DFT results

formula; case; functional; remark; result
(2×1)-reconstructed Si(100) surface with one H per dimer atom, to which 5.1 HCl per nm² are then added; recoil ejection of SiCl3 from the surface, whole SiCl3 group kicked along the outward surface normal, 1 Si–Si bond to the surface, group's Si atom 1.07 Å below the topmost atom, 1.18 nm² cell, 0 K; HSE06 on r2SCAN geometries; the same calculation in r2SCAN missed its lab check on differences between elements' cohesive energies; frozen-atom removal energy (to take neutral SiCl3 far away with every atom frozen) 2.85 eV
α-cristobalite SiO2(101) with 4.9 single silanols per nm²; recoil ejection of Si(OH) from the surface, center-of-mass impulse on Si(OH) along the outward normal, with its Si atom 1.59 Å below the highest atom and 3 Si-O bonds to the substrate, cell area 1.63 nm², T = 0 K; RPBE on r2SCAN geometries; not checked against measurements; frozen-atom removal energy (to take neutral Si(OH) far away with every atom frozen) 14.62 eV
Si0.5Ge0.5(100)-(2×1), with one H on each dimer atom, then modified (added HF: 0.8 per nm²); recoil ejection of F from the surface, kick along the outward normal to the F atom, which has 1 F-Si bond to the surface and lies 0.76 Å below the highest atom, 1.22 nm² cell at 0 K; HSE06 on r2SCAN geometries; not checked against measurements; frozen-atom removal energy (to take neutral F far away with every atom frozen) 5.86 eV